Calculations on Zr on Ga's site in ZnInGaO4 in R3m (ordered model, charge +1, no free-carrier scattering, 1e20 defects/cm³, 300 K, relaxation-time approximation) with r2SCAN + T-matrix and Boltzmann transport (remark: this method missed its lab check on dopants that give free carriers; the defect's scattering is probably a little low; the real, disordered material conducts heat much less well) yield a vibrational frequency below which modes carry 50% of the phonon heat flux of 1.7 THz and a mean free path below which phonons carry 50% of the heat of 200 nm.